We ran HSE06 hybrid DFT on a Ge dangling bond (backed by two Si and one Ge) with B in place of the Ge near the interface of SiO2 on relaxed Si0.25Ge0.75(001) (1.4 Å into the Si0.25Ge0.75 from interface 1) (remark: one site in one model; shallow levels aren't counted) and found that its thermodynamically stable charge state for E_F at the Si0.25Ge0.75 valence band maximum is 0.00 e and its most stable defect charge when the Fermi energy is at the bottom of the Si0.25Ge0.75 conduction band is -1 e.